First-principles data

compound  space group  case  method  result
Al2ScLa  Fm-3m, #225  neutral Sc antisite on the La site, 64 atoms/cell  HSE12  density of states within about 0.4 eV of the Fermi level 0.319 states/eV per atom
Sc2Cu3Ga  R-3m  -  r2SCAN  density of states within about 0.4 eV of the Fermi level 0.672 states/eV per atom
In8P7As  Pmmm  -  r2SCAN+SOC  density of states within about 0.4 eV of the Fermi level 0.424 states/eV per atom
CuLaO3  R-3c, #167  neutral La antisite on the Cu site, 40 atoms/cell  HLE17  density of states within about 0.4 eV of the Fermi level 0.241 states/eV per atom
Al2Cu3CoHf2  P3m1, #156  Ni substitutional on Cu (next to 3 Al, 3 Co, 1 Cu and 4 Hf), on 1 of 12 sublattice sites  rev-vdW-DF2  density of states within about 0.4 eV of the Fermi level 0.535 states/eV per atom
Au2Ti  I4/mmm, #139  Y substitutional on Ti, on 1 of 9 sublattice sites  PBEsol  density of states within about 0.4 eV of the Fermi level 0.630 states/eV per atom; spin polarisation near the Fermi level 19.45 %; net spin moment of the cell 2.203 μB; largest spin moment on one atom 0.314 μB
Hf3Cu2Zn3  P-62m  neutral Cu-on-Zn antisite, 24-atom cell  PBEsol  density of states within about 0.4 eV of the Fermi level 0.777 states/eV per atom
CaCoGa4  P21/m  -  HSE06  density of states within about 0.4 eV of the Fermi level 0.383 states/eV per atom